We ran PBE on Co1 Ir2 Ru1 Si8 in #10 (uniaxially strained by +3% along [010]) and found that its DOS near E_F (about ±0.4 eV) is 0.445 states/eV per atom, its ΔE vs. the undeformed cell is 2.047 meV per atom and its uniaxial tensile stress (negative in compression) is 1.392 GPa.
We ran r²SCAN on Ni1 O2 Zn1 in #115 (remark: not the ground state) and found that its DOS near E_F (about ±0.4 eV) is 0.625 states/eV per atom and its maximum site-projected spin moment is 1.379 μ_B.
When O8 V1 W1 Zr2 in #65 (-1.5% (001) biaxial strain) is calculated with LAK, the DOS near E_F (about ±0.4 eV) is 0.243 states/eV per atom, the spin polarization near the Fermi level is 87.77 % and the maximum site-projected spin moment is 2.288 μ_B.
We ran PBEsol on C6 Nb1 Ta2 Ti3 in #156 (ε_biax = +2.4% in the (0001) plane, all other strains zero) and found that its DOS near E_F (about ±0.4 eV) is 0.304 states/eV per atom, its ΔE vs. the undeformed cell is 25.84 meV per atom and its direction-averaged in-plane stress σ_ip (positive for tension) is 15.62 GPa.
When In6 N1 Sb5 in #157 is calculated with SCAN, the DOS near E_F (about ±0.4 eV) is 0.086 states/eV per atom.
When C1 Si3 in #6 is calculated with LDA, the DOS near E_F (about ±0.4 eV) is 0.164 states/eV per atom.
When SrCaPt10 in P6/mmm (on the lattice of BaSrPt10) is calculated with LDA, the DOS near E_F (about ±0.4 eV) is 0.765 states/eV per atom.
When C1 Hf1 N5 Nb5 in #156 (at 4 GPa) is calculated with LDA, the DOS near E_F (about ±0.4 eV) is 0.405 states/eV per atom.
When Co9 Mo1 Ta2 in #160 is calculated with revPBE, the DOS near E_F (about ±0.4 eV) is 0.947 states/eV per atom.
We ran PBE+D3(BJ) on Ta3NbS7Se in P3m1 (+1.5% biaxial strain in the (0001) plane) (remark: doubtful) and found that its DOS near E_F (about ±0.4 eV) is 0.664 states/eV per atom.
We ran PBEsol on C2 Si1 Ta1 in #156 (P3m1 chemical order, 25% hetero-pairs) and found that its DOS near E_F (about ±0.4 eV) is 0.241 states/eV per atom and its energy relative to the P63mc ordering is -87.85 meV per atom.
When Ti4RuNi3Si4 in Pm is calculated with PBEsol, the DOS near E_F (about ±0.4 eV) is 0.692 states/eV per atom.